DFT results

| Compound | Space group | Case | Functional | Adsorption energy of H by RPBE [eV] |
|---|---|---|---|---|
| WTi7C8 | P4_332, #212 | (100) surface | RPBE | -0.22 |